Calculated properties

Q: What does rev-vdW-DF2 give for a 2D slab of SnCuO$_2$ (P4mm) (3 layers thick) (remark: doubtful)?
A: The DOS within ~0.2 eV of E$_F$ is 0.383 states/eV per atom.

Q: What does RPBE give for VTiSi$_2$ (1 0 0) (Immm) (6.8 Å slab)?
A: The DOS within ~0.2 eV of E$_F$ is 0.788 states/eV per atom.

Q: What does LDA give for Mo$_3$TiCN (Imm2)?
A: The DOS within ~0.2 eV of E$_F$ is 0.506 states/eV per atom.

Q: What does GGA-PBEsol give for Ca$_2$P (R$\bar{3}$m)?
A: The DOS within ~0.2 eV of E$_F$ is 0.623 states/eV per atom and the mean Fermi velocity ⟨v$_F$⟩ is 2.891 10⁵ m/s.

Task: estimate the RPBE result for tellurium (Pm$\bar{3}$m).
Answer: DOS within ~0.2 eV of E$_F$ 0.599 states/eV per atom and mean Fermi velocity ⟨v$_F$⟩ 15.13 10⁵ m/s

Q: What does r²SCAN give for a 2D slab of In$_2$AsBi (P4mm) (layer count 1)?
A: The DOS within ~0.2 eV of E$_F$ is 0.236 states/eV per atom.

Q: What does LDA give for γ-molybdenum monocarbide (11$\bar{2}$0) (8.7 Å slab)?
A: The DOS within ~0.2 eV of E$_F$ is 0.477 states/eV per atom.

Q: What does PBE+D3(BJ) give for Cu$_2$Au (11$\bar{2}$0) (P$\bar{3}$m1) (4.1 Å slab)?
A: The DOS within ~0.2 eV of E$_F$ is 0.315 states/eV per atom.